Calculated properties

| Compound | Space group | Case | Method | Remark | Result | experiment |
|---|---|---|---|---|---|---|
| SiCl$_{3}$ adsorbate on Co(0001) | - | - | RPBE//rev-vdW-DF2 | the same calculation in rev-vdW-DF2 missed its lab check | formation energy E$_{f}$ with respect to gaseous HCl, SiH$_{4}$ and H$_{2}$ -2.42 eV | - |
| CHCC adsorbed on Al-terminated Al3Ti(110) | - | - | optB88-vdW//rev-vdW-DF2 | the same calculation in rev-vdW-DF2 missed its lab check | formation energy (reference species: CH$_{4}$(g), H$_{2}$(g)) 3.97 eV | - |
| indium zinc oxide (amorphous, 5 In per 1 Zn) | - | O atom (bonded to 4 In; 3.78 Å from the defect) at interstitial H (charge -1; as a hydroxyl; nearest metals Zn at 2.5 Å, In at 2.6 Å, In at 2.8 Å, In at 2.9 Å and In at 2.9 Å) | HSE06 on r2SCAN geometries | such values missed their lab check; a learned potential made the glass; it may ionize in a larger cell; metals trap two of the electrons, and in HSE06 such forms are almost never as stable as charge +1; includes a lasting rearrangement of the glass | ¹⁷O quadrupolar coupling constant C_Q 3.01 MHz | - |
| free-standing fluorite (Fm-3m) CeO$_{2}$(110) slab with 5 cation layers | - | bare surfaces | r2SCAN+rVV10 | not checked against measurements | mean cation–anion bond length in cation layer 1 (numbered from the surface, average of the two faces) 2.276 angstrom; mean cation–anion bond length in cation layer 2 (numbered from the surface, average of the two faces) 2.354 angstrom; mean cation–anion bond length in cation layer 3 (numbered from the surface, average of the two faces) 2.348 angstrom | - |
| Y in place of Hf paired with a vacancy of O at the 180° domain wall on (100) in polar orthorhombic (Pca21) Hf0.5Zr0.5O2 | - | with the tetragonal pattern reversed and the polar layers in register, cations ordered in planes that alternate along c, charge +1, defect at (0, 0, 0) and (-0.25, -0.25, -0.25) of the non-polar parent's cell, 3-fold O site, one defect per 51 Å² of wall, wall moving with oxygen crossing the cation plane | r2SCAN on r2SCAN+rVV10 geometries | not checked against measurements | domain-wall motion barrier without the defect, for the same wall area 0.105 eV | - |
| monoclinic HfF$_{4}$ | - | - | rev-vdW-DF2 | not checked against measurements; has imaginary modes | E$_{form}$ -3.85 eV per atom | formation enthalpy = -1931 kJ/mol (monoclinic) |
| Ge DB with Ge_2O backbonding near the GeO$_{2}$/Ge(001) interface | - | 0.9 Å into the Ge from interface 1, total charge 0, reaction: Ge-H + H′2 → Ge-H′ + HH′ | RPBE | one path at one site in one model; an end point may not be fully relaxed; more than one step, with one saddle converged; not checked against measurements | relative energy of the transition structure (zero: neutral passivated defect alone + gaseous H$_{2}$) 3.06 eV | - |
| gaseous HNO3 | - | name: nitric acid | CCSD(T)//ωB97X-D3(BJ) | not checked against measurements | IE_ad (cation made up of loosely associated fragments) 11.03 eV; adiabatic electron affinity (anion optimises to a greatly stretched structure) 0.77 eV; VDE (pronounced bond lengthening in the anion) 2.88 eV | - |
| (In, Li) co-doped anatase TiO$_{2}$ (1 In_Ti + 1 Li_i in 8 f.u.) | - | lowest-energy config. found, stress = 0, SG Cm | r2SCAN+rVV10 | not checked against measurements | min(a, b, c) 3.822 angstrom; intermediate unit-cell length 3.851 angstrom; maximum cell edge length, max(a, b, c) 9.659 angstrom; cell volume per formula unit 35.54 Å³; maximum ionic displacement relative to the ideal sites 0.47 angstrom | - |
| the reaction AlBrCl3* → AlBrCl2* + Cl* on Al/Sc-terminated Al3Sc(111) | - | - | harmonic transition-state theory on optB88-vdW//rev-vdW-DF2 | the same calculation in rev-vdW-DF2 missed its lab check on barriers | lg(k$_{fwd}$/s⁻¹) at 200 °C 8.8; lg(k$_{fwd}$/s⁻¹) at 300 °C 9.4; lg(k$_{fwd}$/s⁻¹) at 400 °C 9.9; log10 of the reverse rate coefficient in s⁻¹ per surface site at 300 °C, for unit coverages of the reacting species 3.4 | - |
| clean Cu(111) surface | - | reaction Ru(tmm)(CO)3 → Ru(tmm)(CO)2* + CO* (Ru(tmm)(CO)3 = tricarbonyl(trimethylenemethane)ruthenium) at a full inhibitor layer of ethanol (bound by EtOH → C2H5O* + ½ H2; 4.7 per nm²), less one molecule per cell,, 1.48 nm² surface unit cell, gas-phase pressure of 10 Pa | transition-state theory on rev-vdW-DF2//r2SCAN+rVV10 | not checked against measurements; from a constrained structure, not a true saddle; the inhibitors move aside, over an unknown barrier; the product can fall back, so it assumes a further step that takes 1 s; the top may be a constrained point on the way into the layer; with estimated vibrations | log10 of the net turnover frequency in s⁻¹ at 150 °C, neglecting competing reactions -13.0; log10 of the net turnover frequency in s⁻¹ at 250 °C, neglecting competing reactions -13.1; log10 of the net turnover frequency in s⁻¹ at 350 °C, neglecting competing reactions -13.1 | - |
| m-HfO$_{2}$ | - | Sn-for-Hf substitution (SnHf), charge +1, spin 1/2, about C1 symmetry, nucleus: O with 1 Sn at 2.16 Å and 2 Hf at 2.17 to 2.24 Å, with the most spin | DD-PBE0 on HSE06 geometries | - | isotropic ¹⁷O hyperfine constant A$_{iso}$ -43.8 MHz; oxygen-17 anisotropic hyperfine constant b, defined by A∥ = a + 2b -115 MHz; ¹⁷O quadrupolar coupling constant C$_{Q}$ -12.5 MHz; spin density integrated over the atom's Voronoi cell 0.768 electrons | - |
| a-Ga$_{2}$O$_{3}$ | - | O atom (bonded to 3 Ga; 3.72 Å from the defect) at interstitial H (charge -1; as H on metal; nearest metals Ga at 1.5 Å, Ga at 2.9 Å, Ga at 2.9 Å, Ga at 3.0 Å and Ga at 3.0 Å) | LAK on r2SCAN geometries | such values missed their lab check; a learned potential made the glass; usually not the lowest form at this charge; includes a lasting rearrangement of the glass | ¹⁷O quadrupolar coupling constant C_Q 4.40 MHz | - |
| rutile SnO2 | P42/mnm | Fe on Sn's site, charge 0, spin 2, about D2h symmetry, nucleus: O with 3 Sn at 2.05 to 2.07 Å, 3.79 Å from the atom with the most spin, mean of 4 alike | DD-PBE0 on HSE06 geometries | - | isotropic ¹⁷O hyperfine constant A$_{iso}$ -0.80 MHz; oxygen-17 anisotropic hyperfine constant b, defined by A∥ = a + 2b -0.30 MHz; ¹⁷O quadrupolar coupling constant C$_{Q}$ 6.54 MHz; spin density integrated over the atom's Voronoi cell 0.005 electrons | - |
| hexafluorobutadiene adsorbed on bare C54-TiSi2(001) | - | not dissociated, surface concentration 0.64E14 cm-2 | r2SCAN+rVV10 | not checked against measurements; the thin slab distorts; the surface is metastable, as it has a lower form; at best metastable, as a reacted form is lower in r2SCAN+rVV10 | adsorption energy, defined as E(adsorbate/surface) − E(surface) − E(free adsorbate) -2.88 eV | - |
| gaseous NiH(dmap)⁺ | - | doublet, cation of: (1-dimethylamino-2-propoxo)hydridonickel | ωB97X-D3(BJ) | - | centre-to-ligand Ni–H distance 1.464 angstrom; r(Ni-O) 1.740 angstrom; r(Ni-N) 1.871 angstrom; hydrogen–nickel–nitrogen angle 89 deg; hydrogen–nickel–oxygen angle 158 deg; nitrogen–nickel–oxygen angle 92 deg | - |